Computed values

crystal, symmetry, system, method, remark, electron affinity [eV], observed
CuPt-ordered Ga0.5Al0.5As, -, "(11-20) surface plane, 4.0 Å thin film", DFT (PBE), -, 3.71, -
orthorhombic WMoSTe3, "Pmc21, orthorhombic", "atomically thin sheet, 2 layers thick", rev-vdW-DF2, doubtful, 3.82, -
rhombohedral K4ZnP2, "R-3m, rhombohedral", "(11-20) surface plane, 11.3 Å thin film", DFT (PBE), -, 2.15, -
monoclinic CdSbS2Br, "C2/m, monoclinic", "(010) surface plane, 7.8 Å thin film", DFT (PBE), -, 4.21, -
galena (PbS), Fm-3m, "(001) surface, 5.9 Å film", DFT-LDA, -, 3.01, PbS (Fm-3m): electron affinity 4.6 eV (300 K)
rhombohedral SnZnSe2, "R3m, rhombohedral", "atomically thin sheet, 2 layers thick", PBEsol+D3, doubtful, 3.96, -
ordered Ga0.5Al0.5N, -, "film with its surfaces parallel to the (11-20) planes, approximately 8 Å thick, with Sc on the outermost Ga sites", DFT (PBEsol), -, 2.11, -
Rb2SnF6, P-3m1, "(10-10) surface, 5.4 Å film", DFT (PBE), -, 1.79, -
rhombohedral Sb2Se3, -, "atomically thin sheet, 2 layers thick", PBE+D4, -, 4.89, Sb2Se3 (Pnma): electron affinity 4.15 eV
trigonal MoSeTe, "P-3m1, trigonal", "atomically thin sheet, 1-layer-thick film", DFT-LDA, doubtful, 4.39, -
trigonal MgCd2SeTe2, "P3m1, trigonal", "(11-20) surface plane, 6.7 Å thin film", PBEsol+D3, -, 3.69, -
PtSTe, P3m1, "sheet, 1 layer", DFT-LDA, doubtful, 4.16, -
monoclinic As2Se3, P21/c, "sheet, 2 layers", PBE+D3, -, 3.46, -
monoclinic ordered NaCl0.6Br0.4, "C2/m, monoclinic", "(001) surface plane, 12.8 Å thin film", DFT (PBEsol), -, 2.10, -
Al4PBi2Sb, P3m1, "(11-20) surface, 10.8 Å film", r2SCAN meta-GGA, -, 3.77, -
cubic ZnTe, "F-43m, cubic", "(110) surface plane, 4.4 Å thin film", DFT (PBEsol), -, 2.99, "ZnTe (zincblende, F-43m): electron affinity 3.53 eV (300 K)"
As2S3, -, atomically thin sheet, DFT (PBE), -, 3.73, -
rhombohedral ordered In0.5Ga0.5S, "R3m, rhombohedral", "atomically thin sheet, 4 layers thick", HSE06@PBE, doubtful, 4.98, -
BaGa2As2, P21/c, "(010) surface, 20.2 Å film", DFT (PBE), -, 3.55, -
CuPt-ordered GaP0.5As0.5, -, "(11-20) surface plane, 7.8 Å thin film", DFT (PBEsol), -, 4.14, -
tetragonal Zn4Se2TeS, "I-42m, tetragonal", "(100) surface plane, 14.2 Å thin film", DFT-LDA, -, 4.29, -
cubic BP, -, "(110) surface plane, 6.4 Å thin film", r²SCAN+rVV10, -, 5.13, -
InAl2P2As, P3m1, "(11-20) surface, 10.0 Å film", r2SCAN meta-GGA, -, 4.40, -
scheelite SrWO4, I41/a, "(001) surface, 11.8 Å film", DFT-LDA, -, 3.05, -
zincblende AlN, -, "(110) surface plane, 13.9 Å thin film", DFT (PBE), -, 2.90, "AlN (phase not stated): electron affinity 1.9 eV (clean surface, approximate)"
monoclinic GaNbO4, "C2/m, monoclinic", "(110) surface plane, 10.8 Å thin film", HSE06@PBE, -, 3.02, -
chalcopyrite CuGaSe2, "I-42d, tetragonal", "(110) surface plane, 5.9 Å thin film", DFT-LDA, -, 4.71, CuGaSe2 (I-42d): electron affinity 4 eV
orthorhombic ordered Si0.25Ge0.75, "Imm2, orthorhombic", "(010) surface plane, hydrogen-terminated film, 19.6 Å thick", DFT-LDA, -, 4.05, -
rhombohedral GaAlNAs, "R3m, rhombohedral", "(11-20) surface plane, 5.3 Å thin film", DFT-LDA, -, 4.53, -
HfO2, -, "film with its surfaces parallel to the (101) planes, ~9 Å thick", DFT (PBE), -, 2.65, -
LiZnPS4, I-4, "(100) surface, 11.4 Å film", DFT (PBEsol), -, 3.71, -
HfZrTiSnS8, -, atomically thin sheet, DFT (PBE), -, 5.65, -